Relaxed structures from a DFT study of these cases:
- Al on Ga's site with added F near the interface of amorphous HfO2 on amorphous InGaZnO4
- Al on Ga's site near the interface of amorphous HfO2 on amorphous InGaZnO4

They can include metastable forms and reference structures, such as a clean host or a free molecule. Learned potentials proposed many of the starting structures, and made any amorphous part.

A periodic cell (AlFGa19Hf40In20O160Zn20, charge +1), relaxed in r2SCAN:
261
Lattice="11 0 0 0 11 0 0 0 26.3517" pbc="T T T"
O 7.901 1.048 0.057
O 6.063 8.408 0.092
In 1.722 9.334 0.235
O 4.383 5.719 0.439
O 5.191 0.1 0.478
Ga 0.87 4.352 0.72
O 3.435 8.28 0.669
In 9.553 2.159 0.902
O 10.382 5.611 0.874
Zn 5.222 2.038 0.998
O 0.203 7.976 1.126
O 7.629 9.782 1.532
Zn 6.969 7.502 1.581
O 7.182 5.438 1.663
In 4.833 9.575 1.82
In 1.878 1.053 1.911
In 9.69 9.559 1.859
O 0.734 10.307 1.855
O 0.74 2.848 1.984
O 1.836 5.374 2
Zn 7.256 0.606 2.051
O 3.651 2.163 2.205
Ga 8.994 5.516 2.209
In 3.626 6.61 2.196
O 8.772 7.455 2.308
O 6.609 2.432 2.367
Ga 0.642 6.782 2.48
O 9.216 3.673 2.631
O 9.235 0.878 2.662
Zn 6.173 4.231 2.842
O 5.347 7.75 2.778
O 3.192 10.454 2.839
Zn 2.94 3.789 2.89
O 1.978 7.838 3.136
O 5.837 10.865 3.389
O 4.51 4.882 3.468
O 10.448 5.934 3.641
Ga 1.604 9.627 3.573
Zn 4.225 0.947 3.713
Zn 8.125 2.463 3.834
In 0.083 3.847 3.79
O 10.301 9.288 3.931
O 1.2 0.625 4.097
O 7.632 5.958 4.531
In 9.085 7.59 4.506
In 10.163 0.374 4.587
O 1.977 3.974 4.584
In 5.756 7.144 4.738
Ga 6.817 10.353 4.825
O 3.638 6.783 4.947
O 7.248 8.622 4.996
O 6.782 3.22 5.083
O 8.146 0.635 5.241
O 10.155 2.634 5.185
O 3.718 1.728 5.401
O 2.025 9.433 5.441
In 3.632 4.766 5.553
Ga 7.237 4.79 5.897
In 1.981 0.64 6.081
Zn 5.413 2.148 6.061
Ga 2.935 7.978 6.096
O 5.936 0.063 6.312
O 5.605 5.576 6.325
O 9.86 7.505 6.471
O 10.92 10.747 6.498
O 4.688 8.446 6.708
Zn 0.327 8.795 6.729
Ga 10.582 3.043 6.929
Ga 7.695 0.946 7.071
O 0.036 4.752 7.407
O 8.292 4.872 7.414
O 1.763 7.415 7.383
Ga 4.803 10.129 7.404
O 0.947 1.92 7.606
O 3.244 4.451 7.58
Ga 9.721 6.072 7.567
O 6.415 2.188 7.733
Zn 5.468 6.94 7.718
O 3.094 10.748 7.713
O 9.143 2.149 7.763
Zn 1.709 5.587 8.052
O 8.401 10.582 8.097
In 10.345 0.387 8.442
O 7.116 7.266 8.683
O 0.482 9.497 8.808
In 7.757 3.412 8.93
O 5.709 10.368 9
Zn 1.955 2.25 9.169
Ga 2.243 9.976 9.195
Ga 4.144 4.488 9.265
O 4.467 6.399 9.268
O 10.17 6.633 9.316
In 7.577 9.135 9.272
Zn 5.441 1.415 9.435
O 3.875 2.618 9.566
O 3.522 8.841 9.863
O 6.051 4.418 9.961
Ga 10.831 8.268 10.047
O 2.358 5.353 10.082
O 2.038 0.418 10.27
O 7.073 1.92 10.335
O 10.029 0.924 10.417
In 6.314 6.486 10.511
Ga 3.072 7.097 10.522
O 8.909 3.938 10.638
O 9.219 9.015 10.615
Ga 4.863 9.838 10.653
Ga 9.582 5.652 10.789
O 1.333 2.731 10.962
O 1.3 7.818 11.041
O 6.261 8.728 11.121
O 4.896 0.492 11.343
In 8.262 0.626 11.392
Zn 0.557 0.478 11.561
In 3.304 1.797 11.578
Ga 1.705 4.392 11.63
O 8.161 6.473 11.597
Zn 6.799 3.362 11.726
O 10.978 5.151 11.877
O 4.531 6.78 11.863
O 3.521 3.925 12.092
In 9.893 3.195 12.454
F 2.791 9.293 12.478
O 0.132 9.825 12.566
In 8.851 8.501 12.68
O 7.956 2.159 12.904
Ga 4.432 5.253 12.89
Al 1.213 8.36 12.891
Zn 5.808 8.177 13.008
O 7.9 10.46 13.011
O 6.186 4.58 13.104
O 10.844 1.525 13.188
O 10.576 7.476 13.321
O 2.712 1.022 13.403
O 2.061 6.739 13.391
O 1.242 3.922 13.574
Zn 7.807 5.796 13.689
O 7.384 7.659 13.855
O 9.435 4.6 13.967
Hf 0.292 5.743 14.105
Zn 10.415 10.712 14.051
Zn 3.135 10.309 14.236
O 4.446 8.69 14.258
Hf 1.46 2.153 14.488
Hf 7.411 0.954 14.618
O 4.31 5.591 14.711
O 1.715 8.831 14.797
O 5.65 2.269 15.065
Hf 3.017 7.203 15.237
O 8.978 10.88 15.346
Hf 5.683 4.253 15.392
O 0.677 0.33 15.546
O 7.383 5.167 15.623
O 4.83 8.254 15.62
O 8.436 2.349 15.715
O 1.703 5.721 15.775
O 6.086 10.848 15.765
O 2.891 2.651 15.876
O 0.087 2.803 15.919
O 10.253 6.002 15.892
O 3.29 10.778 16.122
Hf 9.222 4.274 16.16
Hf 4.53 1.265 16.541
Hf 9.978 1.171 16.567
Hf 1.301 9.723 16.744
O 7.638 7.862 16.931
O 10.837 8.234 17.144
Hf 6.159 9.218 17.07
O 2.447 7.857 17.156
O 5.414 4.331 17.326
Hf 0.649 6.397 17.423
Hf 1.781 3.321 17.523
O 10.913 4.329 17.669
O 10.394 10.579 17.791
O 8.342 4.616 17.939
O 5.885 1.523 18.04
O 5.223 7.551 17.96
Hf 6.813 6.124 18.127
Hf 9.091 8.668 18.158
O 9.31 1.928 18.317
O 3.485 2.285 18.298
O 7.645 10.127 18.318
O 2.191 10.244 18.412
O 2.14 5.137 18.546
O 5 10.058 18.593
O 1.008 1.924 18.659
Hf 3.573 8.532 19.003
Hf 5.25 3.266 19.157
Hf 9.829 3.728 19.288
O 10.616 6.193 19.307
O 8.155 7.167 19.27
Hf 6.316 0.31 19.75
Hf 9.854 0.392 19.668
Hf 2.606 0.828 19.715
O 5.856 5.323 19.686
O 1.714 7.778 19.714
O 10.034 9.093 19.945
O 6.864 2.532 20.191
O 4.594 1.296 20.406
Hf 1.403 5.779 20.36
O 8.659 4.74 20.522
O 3.024 9.934 20.646
O 8.172 0.08 20.734
O 0.622 0.19 20.668
O 0.422 4.055 20.703
O 4.303 7.628 20.661
O 9.764 2.163 20.769
O 4.191 3.856 20.789
Hf 9.285 6.625 20.946
Hf 0.861 9.122 21.054
O 2.307 2.043 21.376
O 6.029 9.974 21.47
Hf 4.69 5.752 21.57
Hf 7.539 3.582 21.772
O 0.178 7.043 21.75
Hf 0.426 2.277 21.895
O 7.973 7.832 21.87
O 2.565 5.94 21.975
Hf 4.147 2.362 22.332
O 6.523 5.244 22.277
Hf 4.222 9.245 22.269
Hf 7.947 9.787 22.351
O 2.119 8.685 22.624
O 10.116 9.587 22.553
O 4.041 0.247 22.851
O 6.182 2.439 22.894
O 8.954 5.608 22.853
O 5.112 7.408 23.099
O 4.17 4.306 23.21
O 8.743 2.9 23.254
Hf 1.549 6.958 23.45
O 0.634 0.841 23.462
O 0.438 3.432 23.535
Hf 7.256 6.751 23.569
O 8.531 0.147 23.968
O 7.285 8.794 24.088
O 3.278 2.147 24.311
Hf 9.705 4.424 24.359
Hf 10.41 10.439 24.365
O 3.984 9.282 24.518
O 6.132 0.321 24.581
Hf 7.344 1.986 24.575
O 0.1 6.034 24.594
O 2.962 6.335 24.702
Hf 4.135 0.257 24.876
O 5.901 5.851 24.885
O 0.618 8.644 24.883
Hf 1.217 2.074 25.019
Hf 4.002 4.351 25.176
O 8.499 6.371 25.246
Hf 4.583 7.423 25.317
O 8.245 3.609 25.608
O 5.573 3.082 25.746
Hf 7.274 10.024 25.781
O 10.805 0.811 25.927
O 10.747 3.344 25.928
Hf 10.163 7.293 25.856
O 9.305 9.271 25.894
O 2.264 3.701 26.027
O 2.388 0.399 26.121
Zn 6.837 4.809 26.229

A periodic cell (AlFGa19Hf40In20O160Zn20, net moment 1 μB), relaxed in r2SCAN:
261
Lattice="11 0 0 0 11 0 0 0 26.3517" pbc="T T T"
O 7.904 1.046 0.047
O 6.069 8.397 0.083
In 1.727 9.324 0.236
O 4.379 5.716 0.431
O 5.189 0.092 0.468
Ga 0.862 4.349 0.717
O 3.441 8.272 0.665
In 9.554 2.156 0.909
O 10.365 5.597 0.856
Zn 5.228 2.034 1.006
O 0.212 7.962 1.119
O 7.619 9.784 1.525
Zn 6.969 7.498 1.587
O 7.177 5.43 1.678
In 4.834 9.575 1.821
O 0.734 10.3 1.839
In 1.872 1.048 1.913
In 9.687 9.567 1.856
O 0.732 2.843 1.975
O 1.832 5.373 1.988
Zn 7.264 0.606 2.058
O 3.649 2.157 2.195
Ga 8.993 5.513 2.208
In 3.635 6.599 2.207
O 8.78 7.46 2.288
O 6.628 2.43 2.351
Ga 0.65 6.781 2.482
O 9.254 0.846 2.64
O 9.216 3.665 2.632
O 5.351 7.754 2.777
O 3.186 10.449 2.83
Zn 2.943 3.78 2.893
Zn 6.197 4.22 2.907
O 1.984 7.838 3.129
O 5.829 10.868 3.379
O 4.504 4.882 3.452
O 10.446 5.934 3.628
Ga 1.594 9.624 3.574
Zn 4.213 0.939 3.715
In 0.085 3.846 3.792
Zn 8.135 2.462 3.855
O 10.321 9.286 3.921
O 1.198 0.626 4.085
O 7.634 5.98 4.521
In 9.094 7.598 4.502
In 10.164 0.372 4.589
O 1.977 3.985 4.578
In 5.759 7.18 4.752
Ga 6.814 10.376 4.821
O 3.639 6.79 4.938
O 6.751 3.27 5.036
O 7.266 8.65 4.977
O 8.136 0.679 5.213
O 10.149 2.634 5.182
O 3.708 1.732 5.39
O 2.024 9.436 5.437
In 3.642 4.772 5.551
Ga 7.237 4.815 5.893
In 1.974 0.649 6.082
Zn 5.397 2.179 6.055
Ga 2.938 7.984 6.094
O 5.935 0.084 6.304
O 5.611 5.606 6.325
O 9.871 7.515 6.464
O 10.921 10.757 6.497
O 4.698 8.463 6.688
Zn 0.332 8.805 6.741
Ga 10.581 3.052 6.93
Ga 7.696 0.968 7.063
O 0.043 4.763 7.386
O 8.296 4.885 7.404
O 1.774 7.425 7.388
Ga 4.804 10.145 7.399
O 0.942 1.929 7.612
O 3.25 4.458 7.578
Ga 9.727 6.083 7.563
O 6.415 2.219 7.711
Zn 5.481 6.968 7.724
O 3.091 10.755 7.708
O 9.14 2.164 7.764
Zn 1.713 5.591 8.047
O 8.408 10.584 8.053
In 10.338 0.4 8.452
O 7.13 7.292 8.686
O 0.484 9.504 8.812
In 7.751 3.436 8.928
O 5.699 10.393 9
Zn 1.951 2.255 9.176
Ga 2.247 9.984 9.194
Ga 4.145 4.499 9.264
O 4.468 6.417 9.264
O 10.191 6.626 9.315
In 7.591 9.168 9.285
Zn 5.433 1.426 9.413
O 3.871 2.623 9.568
O 3.525 8.852 9.871
O 6.044 4.436 9.972
Ga 10.845 8.263 10.05
O 2.369 5.35 10.087
O 2.04 0.419 10.281
O 7.052 1.947 10.326
O 10 0.931 10.436
In 6.324 6.503 10.506
Ga 3.08 7.102 10.52
O 8.927 3.941 10.627
O 9.237 8.997 10.632
Ga 4.869 9.849 10.66
Ga 9.597 5.653 10.789
O 1.327 2.726 10.976
O 1.311 7.812 11.051
O 6.261 8.731 11.135
O 4.915 0.495 11.373
In 8.196 0.59 11.368
Zn 0.538 0.475 11.556
In 3.31 1.788 11.581
Ga 1.711 4.389 11.631
O 8.171 6.462 11.608
Zn 6.767 3.35 11.728
O 10.987 5.15 11.889
O 4.533 6.777 11.868
O 3.525 3.916 12.101
In 9.872 3.168 12.427
F 2.799 9.286 12.492
O 0.155 9.83 12.581
In 8.847 8.485 12.684
O 7.937 2.139 12.898
Ga 4.434 5.25 12.89
Al 1.218 8.358 12.896
Zn 5.806 8.171 13.011
O 7.922 10.453 13.044
O 6.183 4.564 13.122
O 10.844 1.53 13.209
O 10.583 7.477 13.336
O 2.723 1.022 13.418
O 2.063 6.739 13.406
O 1.264 3.926 13.586
Zn 7.812 5.782 13.674
O 7.38 7.643 13.863
O 9.44 4.58 13.965
Zn 10.395 10.712 14.045
Hf 0.294 5.734 14.1
Zn 3.139 10.306 14.239
O 4.447 8.682 14.271
Hf 1.46 2.154 14.481
Hf 7.418 0.943 14.616
O 4.311 5.585 14.716
O 1.723 8.827 14.813
O 5.655 2.262 15.072
Hf 3.018 7.194 15.244
Hf 5.687 4.247 15.386
O 8.98 10.873 15.369
O 0.677 0.323 15.554
O 7.385 5.162 15.627
O 4.829 8.248 15.633
O 8.45 2.345 15.712
O 1.705 5.711 15.784
O 6.085 10.842 15.77
O 2.896 2.645 15.882
O 0.103 2.799 15.933
O 10.254 5.996 15.891
O 3.294 10.772 16.13
Hf 9.222 4.269 16.153
Hf 4.529 1.263 16.54
Hf 9.987 1.167 16.571
Hf 1.303 9.72 16.741
O 7.637 7.859 16.932
O 10.835 8.231 17.144
Hf 6.158 9.215 17.071
O 2.446 7.848 17.167
O 5.417 4.329 17.327
Hf 0.646 6.393 17.42
Hf 1.778 3.317 17.519
O 10.911 4.327 17.674
O 10.393 10.574 17.801
O 8.341 4.609 17.938
O 5.884 1.52 18.043
O 5.223 7.547 17.967
Hf 6.812 6.118 18.121
Hf 9.091 8.665 18.158
O 9.308 1.921 18.322
O 3.483 2.283 18.303
O 7.643 10.123 18.323
O 2.192 10.24 18.415
O 2.138 5.133 18.549
O 5 10.053 18.598
O 1.007 1.92 18.66
Hf 3.57 8.529 19.004
Hf 5.251 3.265 19.156
Hf 9.823 3.722 19.285
O 10.615 6.197 19.307
O 8.153 7.162 19.268
Hf 9.852 0.388 19.671
Hf 2.604 0.826 19.714
O 5.854 5.322 19.684
O 1.712 7.777 19.721
Hf 6.314 0.307 19.75
O 10.029 9.087 19.948
O 6.864 2.533 20.193
O 4.593 1.292 20.408
Hf 1.4 5.777 20.358
O 8.655 4.737 20.518
O 3.023 9.933 20.649
O 8.169 0.079 20.737
O 0.621 0.187 20.667
O 0.416 4.054 20.702
O 4.3 7.625 20.663
O 9.761 2.16 20.773
O 4.19 3.854 20.787
Hf 9.282 6.621 20.944
Hf 0.857 9.12 21.058
O 2.305 2.042 21.375
O 6.028 9.969 21.471
Hf 4.687 5.749 21.57
Hf 7.542 3.581 21.775
O 0.174 7.04 21.753
Hf 0.424 2.279 21.896
O 7.973 7.827 21.869
O 2.562 5.937 21.974
Hf 4.147 2.359 22.331
O 6.52 5.241 22.275
Hf 4.221 9.242 22.27
Hf 7.947 9.783 22.352
O 2.118 8.682 22.625
O 10.118 9.583 22.551
O 4.039 0.244 22.85
O 8.948 5.598 22.847
O 6.181 2.439 22.891
O 5.112 7.403 23.099
O 4.167 4.304 23.208
O 8.742 2.897 23.259
O 0.631 0.839 23.458
O 0.436 3.432 23.533
Hf 1.544 6.955 23.451
Hf 7.253 6.747 23.57
O 8.531 0.142 23.961
O 7.283 8.791 24.084
O 3.277 2.145 24.307
Hf 9.696 4.426 24.368
Hf 10.408 10.436 24.367
O 3.986 9.278 24.515
O 6.131 0.32 24.573
Hf 7.34 1.988 24.579
O 0.096 6.032 24.592
O 2.959 6.331 24.696
Hf 4.133 0.254 24.877
O 5.902 5.844 24.885
O 0.616 8.639 24.881
Hf 1.213 2.068 25.018
Hf 3.996 4.347 25.174
O 8.499 6.37 25.236
Hf 4.583 7.416 25.321
O 8.23 3.617 25.607
O 5.566 3.075 25.742
Hf 7.268 10.023 25.78
O 10.803 0.805 25.919
O 10.739 3.334 25.921
Hf 10.16 7.291 25.859
O 9.302 9.268 25.891
O 2.254 3.701 26.017
O 2.385 0.396 26.112
Zn 6.814 4.8 26.251

A periodic cell (AlFGa19Hf40In20O160Zn20, charge +1), relaxed in r2SCAN:
261
Lattice="11 0 0 0 11 0 0 0 26.3517" pbc="T T T"
O 7.898 1.052 0.053
O 6.064 8.409 0.087
In 1.72 9.335 0.232
O 4.376 5.725 0.436
O 5.188 0.101 0.476
Ga 0.868 4.355 0.714
O 3.434 8.284 0.668
In 9.551 2.161 0.901
O 10.379 5.614 0.871
Zn 5.225 2.04 0.996
O 0.202 7.98 1.12
O 7.629 9.787 1.528
Zn 6.971 7.508 1.581
O 7.18 5.44 1.666
In 4.831 9.581 1.822
O 0.733 10.311 1.85
In 1.878 1.056 1.909
In 9.689 9.563 1.858
O 0.737 2.85 1.977
O 1.835 5.377 1.992
Zn 7.257 0.608 2.057
O 3.65 2.169 2.196
Ga 8.993 5.522 2.211
In 3.627 6.614 2.2
O 8.774 7.462 2.305
O 6.608 2.432 2.368
Ga 0.642 6.784 2.473
O 9.215 3.677 2.629
O 9.235 0.88 2.663
O 5.351 7.757 2.775
O 3.19 10.463 2.837
Zn 2.94 3.792 2.886
Zn 6.181 4.231 2.858
O 1.976 7.841 3.13
O 5.838 10.867 3.395
O 4.509 4.886 3.463
O 10.449 5.94 3.636
Ga 1.6 9.63 3.569
Zn 4.231 0.958 3.707
Zn 8.13 2.468 3.84
In 0.084 3.852 3.785
O 10.31 9.295 3.929
O 1.196 0.638 4.092
O 7.64 5.972 4.529
In 9.094 7.598 4.509
In 10.163 0.38 4.592
O 1.977 3.989 4.578
In 5.765 7.162 4.739
Ga 6.814 10.365 4.839
O 3.647 6.8 4.937
O 7.259 8.636 4.993
O 6.783 3.243 5.073
O 8.147 0.648 5.248
O 10.16 2.648 5.188
O 3.726 1.751 5.388
O 2.03 9.446 5.431
In 3.636 4.782 5.542
Ga 7.246 4.806 5.899
In 1.99 0.655 6.068
Zn 5.417 2.16 6.063
Ga 2.947 7.998 6.089
O 5.941 0.071 6.331
O 5.613 5.592 6.323
O 9.869 7.517 6.474
O 10.925 10.75 6.501
O 4.701 8.462 6.699
Zn 0.335 8.804 6.738
Ga 10.593 3.061 6.931
Ga 7.696 0.954 7.083
O 0.034 4.769 7.434
O 8.301 4.899 7.418
O 1.771 7.435 7.373
Ga 4.811 10.134 7.436
O 0.957 1.931 7.598
O 3.24 4.476 7.564
Ga 9.729 6.104 7.591
O 6.424 2.215 7.727
Zn 5.486 6.966 7.713
O 3.096 10.767 7.69
O 9.155 2.158 7.757
Zn 1.711 5.611 8.052
O 8.398 10.596 8.121
In 10.349 0.399 8.439
O 7.136 7.287 8.682
O 0.49 9.512 8.827
In 7.783 3.43 8.923
O 5.687 10.375 9.036
Zn 1.979 2.252 9.155
Ga 4.163 4.496 9.234
Ga 2.263 9.982 9.172
O 4.489 6.388 9.257
O 10.21 6.682 9.343
In 7.533 9.169 9.303
Zn 5.473 1.424 9.436
O 3.885 2.65 9.541
O 3.549 8.827 9.774
O 6.073 4.414 9.975
O 2.342 5.402 10.082
Ga 10.847 8.325 10.105
O 2.097 0.416 10.272
O 7.148 1.922 10.3
O 10.068 0.914 10.424
In 6.322 6.492 10.494
Ga 3.088 7.126 10.504
O 8.972 3.948 10.607
O 9.208 9.036 10.653
Ga 9.603 5.668 10.784
Ga 4.797 9.87 10.77
O 1.332 2.736 10.944
O 1.349 7.924 11.12
O 6.257 8.736 11.124
O 4.98 0.616 11.284
In 8.29 0.604 11.379
Zn 0.609 0.498 11.561
In 3.33 1.815 11.568
Ga 1.694 4.403 11.608
O 8.158 6.456 11.591
Zn 6.772 3.31 11.711
O 10.987 5.179 11.89
O 4.521 6.752 11.854
O 3.49 3.922 12.094
F 3.65 9.461 12.298
In 9.883 3.179 12.427
O 0.243 9.845 12.582
In 8.705 8.439 12.662
O 7.94 2.132 12.897
Ga 4.442 5.222 12.875
Zn 5.688 8.124 12.981
Al 1.049 8.279 12.964
O 7.936 10.447 13.013
O 6.17 4.523 13.104
O 10.815 1.51 13.181
O 2.676 0.985 13.362
O 1.994 6.723 13.392
O 10.466 7.458 13.352
O 1.205 3.887 13.574
Zn 7.772 5.746 13.691
O 7.266 7.59 13.844
O 9.409 4.566 13.958
Zn 10.357 10.693 14.005
Hf 0.258 5.688 14.111
Zn 3.182 10.291 14.189
O 4.446 8.631 14.35
Hf 1.441 2.112 14.479
Hf 7.396 0.937 14.614
O 4.284 5.567 14.693
O 1.756 8.847 14.683
O 5.63 2.244 15.076
Hf 3.001 7.171 15.229
O 8.959 10.855 15.345
Hf 5.652 4.228 15.401
O 0.652 0.307 15.524
O 7.359 5.126 15.623
O 8.418 2.322 15.714
O 4.813 8.182 15.699
O 1.676 5.69 15.766
O 6.067 10.819 15.759
O 2.876 2.62 15.864
O 0.075 2.779 15.918
O 10.223 5.97 15.892
O 3.265 10.754 16.093
Hf 9.196 4.241 16.167
Hf 4.516 1.232 16.547
Hf 9.966 1.144 16.558
Hf 1.312 9.724 16.719
O 7.636 7.84 16.928
O 2.422 7.851 17.118
O 10.831 8.225 17.102
Hf 6.157 9.196 17.074
O 5.384 4.327 17.332
Hf 0.625 6.382 17.413
Hf 1.765 3.306 17.51
O 10.896 4.311 17.668
O 10.395 10.562 17.785
O 8.323 4.592 17.944
O 5.882 1.518 18.034
O 5.23 7.543 18.008
Hf 6.808 6.113 18.14
Hf 9.094 8.655 18.145
O 9.302 1.909 18.31
O 3.473 2.267 18.287
O 7.643 10.11 18.314
O 2.177 10.24 18.394
O 2.126 5.128 18.53
O 4.983 10.066 18.572
O 0.999 1.916 18.659
Hf 3.571 8.526 19.006
Hf 5.238 3.253 19.157
Hf 9.818 3.705 19.288
O 10.612 6.198 19.294
O 8.153 7.157 19.268
Hf 6.312 0.306 19.743
Hf 9.853 0.377 19.662
Hf 2.598 0.821 19.711
O 5.856 5.306 19.696
O 1.714 7.771 19.699
O 10.032 9.083 19.934
O 6.858 2.523 20.187
Hf 1.397 5.771 20.348
O 4.588 1.294 20.399
O 8.66 4.731 20.523
O 3.024 9.928 20.631
O 8.168 0.072 20.725
O 0.622 0.177 20.661
O 0.413 4.05 20.695
O 4.294 7.625 20.665
O 9.764 2.147 20.764
O 4.178 3.851 20.786
Hf 9.28 6.621 20.944
Hf 0.856 9.112 21.046
O 2.301 2.036 21.37
O 6.022 9.971 21.46
Hf 4.682 5.745 21.573
O 0.176 7.04 21.739
Hf 7.525 3.582 21.767
Hf 0.422 2.272 21.893
O 7.968 7.83 21.864
O 2.556 5.934 21.966
Hf 4.14 2.357 22.331
O 6.517 5.244 22.28
Hf 4.219 9.24 22.268
Hf 7.942 9.785 22.346
O 10.111 9.585 22.545
O 2.117 8.681 22.614
O 4.035 0.243 22.846
O 6.173 2.437 22.89
O 8.95 5.613 22.85
O 5.109 7.408 23.098
O 8.734 2.903 23.246
O 4.165 4.305 23.208
Hf 1.546 6.955 23.445
O 0.631 0.839 23.457
O 0.431 3.43 23.529
Hf 7.251 6.753 23.569
O 8.527 0.148 23.961
O 7.281 8.796 24.082
O 3.274 2.144 24.305
Hf 9.7 4.424 24.354
Hf 10.406 10.438 24.36
O 3.978 9.281 24.515
O 6.127 0.322 24.578
Hf 7.338 1.988 24.572
O 0.096 6.034 24.588
O 2.959 6.336 24.694
Hf 4.131 0.256 24.874
O 5.897 5.852 24.886
O 0.615 8.644 24.876
Hf 1.213 2.073 25.016
Hf 4.001 4.354 25.175
O 8.495 6.373 25.244
Hf 4.579 7.424 25.32
O 8.241 3.611 25.603
O 5.571 3.084 25.741
Hf 7.272 10.026 25.778
O 10.8 0.811 25.92
O 10.743 3.346 25.923
Hf 10.16 7.294 25.852
O 9.301 9.271 25.888
O 2.26 3.703 26.019
O 2.384 0.401 26.116
Zn 6.838 4.813 26.231
